Computed values

When TiV5Cr2 intermetallic (No. 139) is calculated with DFT (PBEsol), the elastic constant C33 is 298.0 GPa, the elastic constant C44 is 21.93 GPa, the Poisson's ratio (Voigt–Reuss–Hill average) is 0.412, the polycrystalline longitudinal sound velocity is 6.146 km s⁻¹, the aggregate shear-wave velocity V_S is 2.377 km s⁻¹ and the θ_D^el is 343.3 K.

When SrSnZr2O6 (R3) is calculated with DFT (PBEsol), the elastic constant C33 is 61.83 GPa, the elastic constant C44 is 35.29 GPa, the Poisson's ratio (Voigt–Reuss–Hill average) is 0.312, the polycrystalline longitudinal sound velocity is 4.888 km s⁻¹, the aggregate shear-wave velocity V_S is 2.554 km s⁻¹ and the θ_D^el is 342.0 K.

When SiGe (P63mc) is calculated with hybrid DFT (HSE06), the elastic constant C33 is 198.2 GPa, the elastic constant C44 is 54.35 GPa, the Poisson's ratio (Voigt–Reuss–Hill average) is 0.199, the hardness (Vickers, empirical estimate) is 9.726 GPa, the polycrystalline longitudinal sound velocity is 6.604 km s⁻¹ and the aggregate shear-wave velocity V_S is 4.050 km s⁻¹.

When I-copper tungsten sulfide is calculated with DFT-LDA, the elastic constant C33 is 30.25 GPa, the elastic constant C44 is 16.42 GPa and the Poisson's ratio (Voigt–Reuss–Hill average) is 0.231.